First-principles data

With transition-state theory on rev-vdW-DF2//r²SCAN+rVV10, we obtain for the reaction [C4H9S]* + HfCl4 → Cl* + [C4H9S]HfCl3 at a full inhibitor layer of butanethiol (bound by BuSH + OH* → C4H9S* + H2O; 5.2 per nm²) on non-crystalline InGaZnO4 with 6.9 surface OH groups per square nanometer (supercell area 1.16 nm², p_gas = 10 Pa) (remark: not checked against measurements; from a constrained structure, not a true saddle; in the adsorbed product the ligand only bridges to the surface; one patch of a glass that a learned potential made; the slab has a lower form; with estimated vibrations) a log kb (base 10, backward reaction, s⁻¹) at 250 °C of 5.2. Calculations on the reaction AlHCl2* → AlCl2* + H* on Al/Sc-terminated Al3Sc(111) with rev-vdW-DF2 yield a d(Al–H) at the transition state for the bond being cleaved of 1.93 angstrom, a magnitude of the TS imaginary frequency with the slab atoms held fixed of 121 1/cm, a net adsorbate charge at the transition state from Bader analysis of -1.14 e and a ZPE correction to Ea,fwd of -0.07 eV. With rev-vdW-DF2, we obtain for the surface dissociation step AlH3Cl* + * → AlH3* + Cl* on Al/Co-terminated CoAl(110) (remark: this method puts whole depositions too far uphill) a reaction energy with each species adsorbed separately of -0.18 eV. With HSE06-D3(BJ)//r²SCAN+rVV10, we obtain for the reaction Ni* + 2 Cl* + 2 CH3SH(g) → Ni vacancy + Ni(SCH3)2(g) + 2 HCl(g) at a top Ni atom (originally bonded to 5 Cl) on NiCl2(10-14) (cell area 1.44 nm²) (remark: r2SCAN+rVV10 missed its lab check on which materials etch; another spin state is close in energy) a ΔE_rxn per atom removed (overall reaction) of 4.12 eV. With harmonic transition-state theory on RPBE//rev-vdW-DF2, we obtain for the surface reaction CHNC(CH3)NC(ads) + O(ads) → CNC(CH3)NC(ads) + OH(ads) on Ru(10-15) a log10(kf/s⁻¹) at 200 °C, per site at unit coverages of 0.9, a log10(kf/s⁻¹) at 300 °C, per site at unit coverages of 3.2, a log10(kf/s⁻¹) at 400 °C, per site at unit coverages of 4.9 and a common logarithm of the rate constant of the back reaction in s⁻¹ per site, at 300 °C and unit coverages of 0.3. With DFT-HSE06, we obtain for Mo on Si's site in diamond cubic Si (Fd-3m) (neutral, 2 unpaired electrons) (remark: from a small supercell, whose images affect the defect strongly) a diagonal element of the isotropic on-site force-constant matrix of Mo of 13.5 eV/Å². Calculations on TiO2 in the α-PbO2 structure with 3 Ti replaced by Si in a cell of 8 formula units (disorder modeled by one quasirandom supercell at zero stress) with DFT-PBEsol (remark: the same calculation in r2SCAN+rVV10 missed its lab check; these methods wrongly put other TiO2 phases below rutile; the α-PbO2-type cell's phonons weren't tested) yield a relative energy (rutile = 0) of 28.5 meV per formula unit. Calculations on the reaction CHO2* → H* + CO2 at a full inhibitor layer of HCOOH (bound by HCOOH → CHO2* + ½ H2; 7.4 per nm²) on pristine W(110) (supercell area of 1.48 nm²) with optB88-vdW//r²SCAN+rVV10 (remark: r2SCAN+rVV10 missed its lab check on layers' densities and losses) yield an energy of reaction to the adsorbed products of 0.59 eV, a ΔE_rxn to the separated products of 1.89 eV and a byproduct desorption energy, E_des of 1.30 eV. Calculations on a 3C-SiC crystal (F-43m) with 1.8×10²¹ aluminum atoms per cubic centimeter incorporated on 3.7% of its silicon sites (periodically doped with neutral impurities, r2SCAN cell parameters from before doping, excluding SOC) with LAK on r²SCAN geometries (remark: not checked against measurements) yield an impurity scattering potential for holes (rms matrix element times cell volume) at q = 0.83 Å⁻¹ and 0.26 eV from the valence band edge of 17 eV Å³. Calculations on the gas-phase dissociative electron attachment e⁻ + CHBr3 → CBr3 + H⁻ with CCSD(T)//ωB97X-D3(BJ) (remark: not checked against measurements) yield a thermochemical reaction threshold ΔE(0 K) of 3.25 eV. Calculations on the reaction cyclo[C(CCH2)CCHCHCH]* → cyclo[C(C)CCHCHCH]* + CH2* on Ni/Si-terminated NiSi(111) with RPBE//rev-vdW-DF2 (remark: not checked against measurements; the surface itself rearranges) yield a reaction energy with each species adsorbed separately of 0.12 eV. With r²SCAN-D4//ωB97X-D3(BJ), we obtain for the gas-phase dissociative electron attachment e⁻ + Al(OEt)2 → Al(OEt) + OEt⁻ (remark: not checked against measurements) a thermochemical reaction threshold ΔE(0 K) of 1.27 eV. With LAK ΔSCF on r²SCAN geometries, we obtain for a Ga atom (neighbours O at 1.89, 1.89 and 1.90 Å; H at 1.57 Å; nearest metal Zn at 2.97 Å; 1.57 Å from the defect) at an O vacancy holding two H (charge +2; as one H on metal and a hydroxyl; the missing O was bonded to 3 In and 1 Ga; nearest metals Ga at 1.8 Å, In at 2.3 Å, In at 2.5 Å, In at 2.5 Å and Ga at 3.6 Å) in amorphous indium gallium zinc oxide with an atomic ratio of In:Ga:Zn = 2:1:2 (remark: not checked against measurements; a learned potential made the glass; without the cell's charged background, about 0.2 eV higher per unit of positive charge) a Ga 2p binding energy relative to the average for gallium in the defect-free film of 0.37 eV. Calculations on Si-O hydrolysis aided by H2PO4⁻ (aqueous, SiO2 modeled as the cluster Si(OSiH3)2(OH)-OSiH3) (associative pathway, 3 additional explicit waters, etchant concentration 1 mol/L) with PBE0-D3(BJ)/SMD//B3LYP-D4 (remark: this method missed its lab check; in ωB97M-V/SMD it lies below a neighboring minimum, so is no barrier from that side) yield a free energy of the H-transfer transition state TS3 relative to the isolated reactants at 25 °C of 52.8 kJ/mol and a free energy of the Si–O bond-breaking transition state TS4 relative to the isolated reactants at 25 °C of 56.0 kJ/mol. With HSE06 + transition-state theory with a kT/h prefactor, we obtain for regular network O atom close to the interface of amorphous HfO2 on amorphous InGa3Zn2O8 (3.4 Å into the amorphous HfO2 from interface 1, total charge +1, reaction: O-H → H on another O, sought towards the channel's middle) (remark: one path at one site in one model; an end point may not be fully relaxed; may include a change elsewhere in the stack; not checked against measurements) a log10(kf/s⁻¹) with zero-point energy correction at 125 °C of 5.4 and a log10(kf/s⁻¹) with zero-point energy correction at 400 °C of 8.7. Calculations on the H_{i}-F_{O} associate in α-aluminum oxide (charge +1, spin 1/2, about C1 symmetry, nucleus: H with 2 Al at 1.93 to 2.02 Å, 5 O at 1.99 to 2.06 Å and 1 F at 2.01 Å, part of the defect and with the most spin) with DD-PBE0 on HSE06 geometries (remark: this charge is never the stable one) yield an A_iso(¹H) of 1421 MHz, a T(¹H) (A∥ = A_iso + 2T) of 8.16 MHz and a Voronoi spin population of the atom of 0.671 electrons. Calculations on oxygen vacancy near the a-La2O3/a-HfO2 interface (interface 2, depth 3.5 Å into a-La2O3, 4 lanthanum neighbors) with DFT-HSE06 (remark: one site in one model) yield a net spin magnetic moment in charge state 0 of 0.00 μB, a shortest La-La distance across the vacancy in charge state 0 of 3.95 angstrom and a maximum on-site spin moment from Hirshfeld partitioning, on La, charge state 0 of 0.17 μB. Calculations on AuBe5 (F-43m) (r2SCAN structure) with r²SCAN with spin–orbit coupling + Boltzmann transport with a constant mean free path (remark: not checked against measurements) yield a transverse Lorentz-force magnetoresistance Δρ/ρ (mean over three axes, B × MFP = 100 T nm) of 0.27 %, a transverse Lorentz-force magnetoresistance Δρ/ρ (mean over three axes, B × MFP = 1000 T nm) of 17 %, a longitudinal orbital MR ratio [ρ(B) − ρ(0)]/ρ(0) at Bℓ = 100 T nm, three-axis mean of 0.20 % and a longitudinal orbital MR ratio [ρ(B) − ρ(0)]/ρ(0) at Bℓ = 1000 T nm, three-axis mean of 8.0 %. Calculations on the K–Pd pair (neutral atoms, isolated) (classical trajectories on the repulsive branch of the lowest potential curve found, K impinging on stationary Pd, laboratory impact energy) with scalar-relativistic r²SCAN (remark: not checked against measurements) yield a nuclear stopping cross section at 137 eV of 209 eV Å², a nuclear stopping cross section at 410 eV of 391 eV Å², a nuclear stopping cross section at 1367 eV of 714 eV Å² and a nuclear stopping cross section at 4102 eV of 1060 eV Å². With r²SCAN+rVV10, we obtain for cubic zinc-blende AlN with 4.17% of the cations substituted by Mg and 4.17% by Si (zero stress, one Al44Mg2Si2N48 special quasirandom structure (SQS)) an average QTAIM atomic charge of Al of 2.49 e, an average QTAIM atomic charge of Si of 3.14 e, an average QTAIM atomic charge of Mg of 1.69 e and an average QTAIM atomic charge of N of -2.49 e. Calculations on lone titanium adatom on suspended monolayer 1H-WSe2 with one oxygen dopant replacing an Se atom of the upper face with HSE06+rVV10 on r²SCAN+rVV10 geometries (remark: the same calculation in r2SCAN+rVV10 missed its lab check) yield a transition-state energy for penetration relative to the free atom of -0.51 eV and an energy relative to an adatom on the pristine sheet at the transition state for passing through of 0.85 eV. Calculations on the reaction [C5H13O2Si]* + Ru(tmm)(CO)3 → [C5H13O2Si]Ru(tmm)(CO)2* + CO (Ru(tmm)(CO)3 = tricarbonyl(trimethylenemethane)ruthenium) at a full inhibitor layer of trimethoxy(propyl)silane (bound by Si(nPr)(OMe)3 + H* → SiC5H13O2* + CH4O; 2.0 per nm²), less one molecule per cell, on amorphous WO3 with 4.1 OH per nm² (a model of tungsten's native oxide) (1.46 nm² cell) with HSE06-D3(BJ)//r²SCAN+rVV10 (remark: not checked against measurements; an unconfirmed saddle; one patch of a glass that a learned potential made) yield a ΔE‡ relative to the separated reactants of 1.12 eV and an activation energy from the adsorbed state of 2.00 eV. With r²SCAN+rVV10, we obtain for the reaction Si-C + H2 → Si-H + H-C of one molecule with one Si-C bond in Si42C10O64 model of amorphous silicon oxycarbide containing 9 at.% carbon and no hydrogen (attack at Si with 3 O and 1 C nearest neighbors, breaking a typical 1.89 Å bond to C, which has 4 Si neighbors and bond angles of 107°, 114° and 117° with that bond) (remark: this method missed its lab check on reaction energies; the glass is a bond-switching model) a ΔG of reaction at 25 °C, 1 bar per gas of 2.15 eV, a ΔG of reaction at 400 °C, 1 bar per gas of 2.67 eV and a ΔG of reaction at 900 °C, 1 bar per gas of 3.37 eV. With one-shot HSE06 on r²SCAN+rVV10 orbitals and geometries, we obtain for a T-phase (P42/nmc) Hf0.5Zr0.5O2 (110) film with 3 layers of metal ions and vacuum on both sides (indices in the a, b, c = 3.6, 3.6, 5.2 Å setting, Hf/Zr alternating plane by plane, adsorbate-free) (remark: not checked against measurements; the film left that phase as it relaxed, and what it became depends on the search) a surface excess energy per unit area relative to the parent crystal, averaged over both sides of 1.194 J m⁻² and an E_rel (reference: bulk monoclinic P21/c) of 777.7 meV per cation. With HSE06 + Boltzmann transport with a constant mean free path, we obtain for Y3Ni4B4C3 (I4/mmm) (r2SCAN structure) (remark: not checked against measurements) a transverse Lorentz-force magnetoresistance Δρ/ρ (mean over three axes, B × MFP = 100 T nm) of 3.6 %, a transverse Lorentz-force magnetoresistance Δρ/ρ (mean over three axes, B × MFP = 1000 T nm) of 77 %, a longitudinal orbital MR ratio [ρ(B) − ρ(0)]/ρ(0) at Bℓ = 100 T nm, three-axis mean of 1.8 % and a longitudinal orbital MR ratio [ρ(B) − ρ(0)]/ρ(0) at Bℓ = 1000 T nm, three-axis mean of 22 %. Calculations on the Σ17(334)[1-10] symmetric tilt grain boundary of fcc gold with DFT-r2SCAN (remark: not checked against measurements; a lower structure may exist; may depend on the cell's size) yield a reversible work of separation into plain, relaxed crystal faces of 1.57 J m⁻². With DFT-PBEsol, we obtain for vacancy-compensated Sc-doped Pca2₁ Hf0.5Zr0.5O2, Sc on 6.25% of cation sites and vacancies on 1.56% of O sites (zero stress, one Hf15Zr15Sc2O63 special quasirandom structure (SQS)) (remark: not checked against measurements) a mean high-frequency relative permittivity of 5.28. With optB88-vdW//rev-vdW-DF2, we obtain for the reaction Cu(dmap)2* → Cu(dmap)* + dmap* on Cu(111) (dmap: 1-dimethylamino-2-propoxide) (remark: the same calculation in rev-vdW-DF2 missed its lab check; the saddle has no imaginary mode on a rigid slab) a transition-state energy relative to the adsorbed reactant of 0.27 eV and an ETS − E(gas-phase reactant) of -2.24 eV. With HSE06-D3(BJ)//r²SCAN+rVV10, we obtain for the reaction AsH3(g) → AsH2* + H* (dissociative adsorption) at neighbouring atoms of two dimers in one row (bare Ge and bare Ge) on bare silicon (001) wafer surface, 2×1 reconstructed (surface supercell of 2.36 nm²) (remark: not checked against measurements) an E_ads before reaction (negative = bound) of -1.04 eV. Calculations on K_i in amorphous Zr2Al2O7 (in charge state +1, mean value across supercells) with PBEsol on r²SCAN geometries (remark: not checked against measurements; a learned potential made the glass; a lower path may be missing) yield an overall barrier to travel 10 Å from the most stable position of 3.35 eV. Calculations on Zn on Mg's site in rutile MgF2 (P42/mnm) with DFT-r2SCAN yield a minimum Zn–F interatomic distance in charge state +1 of 1.87 angstrom, a displacement of Zn from the lattice site in charge state +1 of 0.00 angstrom, a minimum Zn–F interatomic distance in charge state -2 of 2.27 angstrom and a displacement of Zn from the lattice site in charge state -2 of 0.81 angstrom. With RPBE on rescaled r²SCAN geometries, we obtain for an isolated 0.77 nm thick (100) slab of Ir (iridium) (Fm-3m) (slab of 4 atomic layers, ordered H adlayer (6.7 atoms/nm²) on the top surface, 300 K, transport along [001]) (remark: not checked against measurements) a ballistic conductance per unit width at E − EF = -0.2 eV of 18.4 G₀/nm, a ballistic conductance per unit width at E − EF = -0.1 eV of 18.9 G₀/nm, a ballistic conductance per unit width at E − EF = +0.1 eV of 16.0 G₀/nm and a ballistic conductance per unit width at E − EF = +0.2 eV of 15.2 G₀/nm.